First-principles data

Calculations on BaMgPt2O6 [Amm2] with PBEsol (remark: doubtful) yield a static permittivity of 18.
Calculations on SrB2PtO6 [R-3] (at 8 GPa) with PBEsol yield a static permittivity of 8.
With LDA, we obtain for tetragonal MgAl2Se4 [I-42m, tetragonal] (+3% biaxial strain in the (001) plane) a static permittivity of 9.
Calculations on Ba3In2As3P [C2] with r²SCAN (remark: doubtful) yield a static permittivity of 19.
With PBEsol, we obtain for monoclinic Sr3Ca3GeO8 [C2/m, monoclinic] (+1.5% biaxial strain in the (001) plane) a static permittivity of 18.
In the lab, unstrained BeO (P63mc) shows a static permittivity of 6.4 (ceramic, 298 K). Calculations on β-beryllium monoxide (+4.5% uniaxial strain along [100]) with LDA yield a static permittivity of 7.
With r²SCAN, we obtain for rhombohedral NaZnSeH [R-3m, rhombohedral] (-1.5% biaxial strain in the (11-20) plane) a static permittivity of 9.
Calculations on monoclinic BeHgS2 [Cm, monoclinic] (+0.75% biaxial strain in the (001) plane) with PBEsol (remark: doubtful) yield a static permittivity of 14.
Calculations on rhombohedral NaLuPoTe [R3m, rhombohedral] (1 + 1 superlattice) with r²SCAN yield a static permittivity of 15.
Calculations on CsNa2BiBr6 [R3] (+1.2% biaxial strain in the (0001) plane) with r²SCAN yield a static permittivity of 8.
Calculations on trigonal SrZn2F6 [P-31m, trigonal] (+2% uniaxial strain along [1-100]) with PBEsol yield a static permittivity of 8.
In the lab, unstrained GeO2 (phase not stated) shows a static permittivity of 7.44 (in the basal plane, 298 K, infrared). Calculations on cristobalite-type germanium(IV) oxide [P41212, tetragonal] (+1% biaxial strain in the (110) plane) with PBEsol yield a static permittivity of 6.